## a-Ga-Zn-O (cation ratio Ga:Zn = 5:1), O atom (bonded to 1 Ga and 2 Zn; 3.17 Å from the defect) at an O vacancy with one H 2.1 Å away (charge -1; as H on metal; the missing O was bonded to 3 Ga; the metals nearest to the vacant site are Ga at 1.5 Å, Ga at 1.6 Å, Ga at 2.1 Å, Ga at 3.2 Å and Zn at 3.3 Å)
DFT-r2SCAN results
remark: such values missed their lab check; a learned potential made the glass; metals trap two of the electrons
quadrupole coupling C_Q of ¹⁷O: 5.10 MHz
field-gradient asymmetry η: 0.75

## O vacancy with added H near the interface of amorphous SiO2 on β-Ga2O3(-201), 1.0 Å from interface 1 on the β-Ga2O3 side
DFT-r2SCAN results
remark: one site in one model; shallow levels aren't counted; the passivant doesn't stay bonded at the defect; its depth differs with its charge
stable charge with the Fermi level at the VBM of β-Ga2O3: 3 e
stable charge with the Fermi level at the CBM of β-Ga2O3: 1 e

## bixbyite In2O3 in Ia-3, Si on In's site next to interstitial O, charge -1, C1 symmetry, local vibrational mode: the 4th highest of 6 found about its light atoms, mainly a stretch of O-Si
DFT-r2SCAN results
remark: further local modes may be missing
share of the mode's kinetic energy (on an O 1.66 Å from the defect's Si): 0.56
share of the mode's kinetic energy (on an O 1.64 Å from the defect's Si): 0.17
share of the mode's kinetic energy (on the defect's Si): 0.15
share of the mode's kinetic energy (on an O 1.65 Å from the defect's Si): 0.07

## amorphous In-Ga oxide (In:Ga = 1:2), In atom (neighbours O at 2.10, 2.10, 2.14 and 2.16 Å; H at 1.86 Å; nearest metal In at 3.10 Å; 1.86 Å from the defect) at interstitial H (charge -1; as H on metal; nearest metals In at 1.9 Å, In at 2.0 Å, Ga at 3.2 Å, Ga at 3.2 Å and In at 3.5 Å)
LAK ΔSCF on r2SCAN geometries results
remark: not checked against measurements; a learned potential made the glass; usually not the lowest form at this charge; includes a lasting rearrangement of the glass; without the cell's charged background, about 0.2 eV higher per unit of positive charge
core-level In 3d binding-energy shift (relative to its element's mean in the defect-free film): 0.24 eV